Calculated properties

At the LDA+SOC level, ScZrP$_2$ (scandium zirconium phosphide) (space group P4/mmm, tetragonal) (remark: doubtful: it includes the strain energy of another functional's geometry) shows a formation energy of -1.54 eV per atom.